DFT results

| compound | space group | method | result |
|---|---|---|---|
| PrDyO2(OH)2 | #6 | r2SCAN | electron m* (∥ b) 0.47 m0; electron effective mass in a direction tilted 8 degrees from the a axis 0.58 m0; electron mass 8° off the ab-plane normal 0.59 m0 |
| C12H18O7 | P-1 | r2SCAN+rVV10 | electron effective mass in a direction tilted 5 degrees from the a axis 2.9 m0; me* at 6° from b 6.5 m0 |